First-principles data

According to a collision-limit estimate on r2SCAN-D4//PBE0-D3(BJ), the gas-phase reaction ScCp2(OtBu) → ScCp2 + OtBu (remark: not checked against measurements) has a common logarithm of an upper bound on the high-pressure-limit rate constant in s⁻¹ at 200 °C of -27.8, a common logarithm of an upper bound on the high-pressure-limit rate constant in s⁻¹ at 300 °C of -19.5 and a common logarithm of an upper bound on the high-pressure-limit rate constant in s⁻¹ at 400 °C of -13.6.